Calculated properties

* monoclinic TlLa2NaS4 in #10: GGA-PBEsol calculated smallest direct gap 1.893 eV
* monoclinic CoAuNa2O4 in #6, 8 GPa: r²SCAN largest spin moment on one atom 1.563 μB
* monoclinic C4H6N2Se3 in #14, using the C4H6N2S3 cell parameters: DFT-LDA mean electron mass 1.84 m_e
* tetragonal Ga2NiMn in #123, using the MnPdGa2 cell parameters: GGA-PBEsol density of states within about 0.2 eV of the Fermi level 0.530 states/eV per atom, mean Fermi velocity 3.555 10⁵ m/s, spin polarisation near the Fermi level -8.44 %, largest spin moment on one atom 2.542 μB, magnetocrystalline anisotropy (positive for an easy axis) 0.122 meV/atom, magnetocrystalline anisotropy per volume (positive for an easy axis) 1.446 MJ/m³
* hexagonal GaInSc4N2 in #187: HSE volume 16.4 Å³/atom
* SrCoIn in Pnma, on the lattice of SrIrIn: r²SCAN elastic Debye temperature 188.3 K
* tetragonal HfFeMnGe2 in #119: r²SCAN (remark: doubtful) volume 15.4 Å³/atom
* orthorhombic W6TaHfS12Se4 in #44, 2 GPa: MGGAC density of states within about 0.4 eV of the Fermi level 0.157 states/eV per atom
* tetragonal Al2MgGeN4 in #121: DD-r2SCANH calculated smallest direct gap 5.515 eV
* orthorhombic CdMg3F8 in #65: GGA-PBEsol mean electron mass 0.56 m_e
* Fe2Te3 in R-3: SevenNet-0 (machine-learned potential) bulk modulus 78 GPa
* tetragonal Sn2GaZr in #139: PET-OMAD-S (machine-learned potential) elastic constant C44 18.84 GPa, Poisson's ratio (Hill average) 0.351, longitudinal speed of sound in a polycrystal 3.978 km/s, transverse speed of sound in a polycrystal 1.908 km/s, elastic Debye temperature 232.3 K
* bromoform (CHBr3) in #173, 2 GPa: r2SCAN+D3(BJ) volume 20.8 Å³/atom
* tetragonal Cu8Ca4SiGeAs6 in #121: HSE density of states within about 0.4 eV of the Fermi level 0.213 states/eV per atom
* Zr3Pd3Al2Ga in Amm2: r²SCAN density of states within about 0.2 eV of the Fermi level 0.372 states/eV per atom
* tetragonal NiRu2Si2 in #107: revTPSS (remark: doubtful: the average over energy may be far from the value at the Fermi level itself, and can even change the other way) density of states within about 0.2 eV of the Fermi level 0.783 states/eV per atom